{"formula": "LuBa2SbO6", "sg": "R-3m", "case": "fixed Ba2LuBiO6 cell", "xc": "HSE06 hybrid DFT", "calculated energy band gap [eV]": 4.73}
{"formula": "IrSF", "sg": "P3m1", "case": "P = 2 GPa", "xc": "GW (G0W0@r2SCAN)", "calculated energy band gap [eV]": 2.33}